Simulation summary

We ran ωB97M(2) with measured sublimation enthalpies and rev-vdW-DF2's formation energy of the solid on the reaction Ta(CH3)3Cl2(g) + 5 SiH2I2(g) → TaSi2(s) + 5/2 SiI4(g) + 1/2 SiCl2(g) + 3 H2(g) + 3 CH4(g) + HCl(g) (remark: the same calculation in ωB97M-V missed its lab check) and found that its reaction enthalpy at 298 K is -2.54 eV. We ran CCSD(T) with measured sublimation enthalpies and rev-vdW-DF2's formation energy of the solid on the reaction Ti(N(CH3)2)3Cp(g) + 2 SiCl4(g) + 5 H2(g) → TiSi2(s) + 3 CH3NCH2(g) + 5/2 C2H4(g) + 8 HCl(g) and found that its reaction enthalpy at 298 K is 9.51 eV. When the reaction MoO2Cl2(g) + 5 SiH2I2(g) → MoSi2(s) + SiCl2(g) + 2 SiO(g) + 5 H2(g) + 5 I2(g) is calculated with ωB97M-V with measured sublimation enthalpies and rev-vdW-DF2's formation energy of the solid (remark: this method missed its lab check), the reaction enthalpy at 298 K is 6.80 eV. We ran ωB97M-V with measured sublimation enthalpies and rev-vdW-DF2's formation energy of the solid on the reaction CoCp(CO)2(g) + AlI3(g) + 5/2 H2(g) → CoAl(s) + CH3CHCH2(g) + C2H4(g) + 2 CO(g) + 3/2 I2(g) (remark: this method missed its lab check) and found that its reaction enthalpy at 298 K is 1.05 eV. We ran ωB97M-V with measured sublimation enthalpies on the balanced reaction Mo(CH2CHCH2)4(g) + 12 H2O2(g) ⟶ Mo(s) + 22 H2(g) + 12 CO2(g) (remark: this method missed its lab check) and found that its reaction enthalpy at 298 K is -34.79 eV. When the reaction RuCl2(CO)3(g) + CH3OH(g) → Ru(s) + HCHO(g) + 3 CO(g) + 2 HCl(g) is calculated with ωB97M(2) with measured sublimation enthalpies (remark: the same calculation in ωB97M-V missed its lab check), the reaction enthalpy at 298 K is 2.28 eV. When the reaction Rh(EtCp)(cod)(g) + 30 H2O(g) → Rh(s) + 15 CO2(g) + 81/2 H2(g) (cod: 1,5-cyclooctadiene) is calculated with ωB97M-V with measured sublimation enthalpies (remark: this method missed its lab check), the reaction enthalpy at 298 K is 13.05 eV. We ran ωB97M(2) with measured sublimation enthalpies and rev-vdW-DF2's formation energy of the solid on the reaction 3 Mo(CO)6(g) + 2 SiH2Cl2(g) → Mo3Si(s) + SiCl4(g) + 18 CO(g) + 2 H2(g) (remark: the same calculation in ωB97M-V missed its lab check) and found that its reaction enthalpy at 298 K is 7.70 eV. When WSi2 deposition via W(C6H6)2(g) + 2 SiCl4(g) + 4 H2(g) → WSi2(s) + 2 C6H6(g) + 8 HCl(g) is calculated with ωB97M-V with measured sublimation enthalpies and rev-vdW-DF2's formation energy of the solid (remark: this method missed its lab check), the reaction enthalpy at 298 K is 2.28 eV. We ran ωB97M(2) with measured sublimation enthalpies and rev-vdW-DF2's formation energy of the solid on the reaction Nb(CH3)3Cl2(g) + 7 SiH4(g) → NbSi2(s) + 3 SiH3CH3(g) + 2 SiH3Cl(g) + 13/2 H2(g) (remark: the same calculation in ωB97M-V missed its lab check) and found that its reaction enthalpy at 298 K is -4.69 eV. We ran CCSD(T) with measured sublimation enthalpies and rev-vdW-DF2's formation energy of the solid on the reaction Rh(CH2CHCH2)3(g) + 3 AlH(CH3)2(g) → RhAl(s) + 2 Al(CH3)3(g) + 3 CH3CHCH2(g) and found that its reaction enthalpy at 298 K is -5.40 eV. We ran ωB97M(2) with measured sublimation enthalpies on the reaction Co(CO)3(NO)(g) → Co(s) + CO2(g) + 2 CO(g) + 1/2 N2(g) (remark: the same calculation in ωB97M-V missed its lab check) and found that its reaction enthalpy at 298 K is 0.40 eV. We ran ωB97M(2) with measured sublimation enthalpies and rev-vdW-DF2's formation energy of the solid on the reaction Ni(dmap)2(g) + 2 SiH3Cl(g) → NiSi2(s) + 2 CH3N(CH3)CH2C(CH3)O(g) + 3 H2(g) + 2 HCl(g) (dmap: 1-dimethylamino-2-propoxide) (remark: the same calculation in ωB97M-V missed its lab check) and found that its reaction enthalpy at 298 K is 1.71 eV. We ran ωB97M(2) with measured sublimation enthalpies on the reaction Ir(CH2CHCHCH2)Cp(g) + 5/4 NH3(g) → Ir(s) + 3/4 CpH(g) + CH2CHCHCH2(g) + 5/4 HCN(g) + 3/2 H2(g) (remark: the same calculation in ωB97M-V missed its lab check) and found that its reaction enthalpy at 298 K is 2.58 eV. We ran ωB97M-V with measured sublimation enthalpies and rev-vdW-DF2's formation energy of the solid on PtCl2(CO)2(g) + 2 SiH4(g) → PtSi(s) + SiCl2(g) + 2 CO(g) + 4 H2(g) (remark: this method missed its lab check) and found that its reaction enthalpy at 298 K is -1.71 eV. We ran ωB97M(2) with measured sublimation enthalpies and rev-vdW-DF2's formation energy of the solid on the reaction [RuCl2(CO)3]2(g) + 13 SiH2Cl2(g) → Ru2Si3(s) + 10 SiHCl3(g) + 6 CO(g) + 8 H2(g) (remark: the same calculation in ωB97M-V missed its lab check) and found that its reaction enthalpy at 298 K is -2.07 eV.